DFT results

Compound	Symmetry	System	Functional	Result
MoN2	P-6m2	-	r2SCAN meta-GGA	average second-order on-site IFC of Mo atoms 623 N/m; average second-order on-site IFC of N atoms 391 N/m
Sr3Ga3Ge2SbO14	P321	at 300 K	r2SCAN meta-GGA	phonon thermal conductivity in the a direction inside one 100 nm grain 1.4 W m⁻¹ K⁻¹; intragranular κ$_{lat}$ along the b axis (grain size 100 nm) 1.4 W m⁻¹ K⁻¹; grain-interior phonon thermal conductivity parallel to c at 100 nm grain size 2.0 W m⁻¹ K⁻¹
Sr2FeCrAsO3	P4/nmm	-	r2SCAN meta-GGA	atomic volume 15.3 Å³ per atom
CaMg(SO4)2	P-3m1	-	HSE06 hybrid DFT	electronic contribution to the dielectric constant 2.43; refractive index 1.56; birefringence magnitude 0.032; reflectance R (hν < E$_{g}$) 0.048; electronic polarizability 11.4 Å³ per formula unit